Computed values

Q: What does a relaxation time of 10 fs in r2SCAN with spin-orbit coupling give for Bi2SeCl in R-3m?
A: The maximum p-type power factor at 300 K (τ = 10 fs) is 13.0 μW/(cm K²).